Simulation summary

In<sub>2</sub>Sb<sub>2</sub>TeS<sub>5</sub> (Cm, No. 8) was studied in r2SCAN+D3(BJ)-ATM, where its cell volume per atom equals 25.3 Å³ per atom.
Within MACE-MPA-0 (machine-learned potential), PtGaSi (P4/nmm, No. 129) is found to have a B<sub>0</sub> of 112 GPa.
a (010)-oriented Cs<sub>4</sub>RuO<sub>4</sub> surface (C2/m, No. 12) (film 13.2 angstroms in thickness) was studied in LDA (remark: doubtful: it includes the strain energy of another functional's geometry), where its specific surface energy equals 0.53 J/m2.
Neutral antisite Zn on the Te sublattice (site 3 of 3) in Cd<sub>3</sub>Zn<sub>2</sub>Te<sub>5</sub> (I-4m2, No. 119) (30-atom simulation cell, with respect to the elemental phases) was studied in PBEsol, where its ΔE<sub>f</sub> equals 3.06 eV.